CaMg₂Sb₂ [P3̄m1, No. 164] | an optimally tuned hybrid with spin-orbit coupling | calculated E_g 1.36 eV
Ac₂O₂Te [Amm2, No. 38] | DD-r2SCANH with spin-orbit coupling | calculated E_g 3.29 eV